Computed values

Within HSE, a B dopant on a Si site (B_{Si}) in beta-silicon nitride (lowest-energy configuration for each charge state) (remark: the supercell may bias an open shell's anisotropy; it may have changed its form; not checked against measurements) is found to have a strain-induced shift in formation energy under +2% in-plane biaxial strain on (001), charge state q = 0 of -1 meV.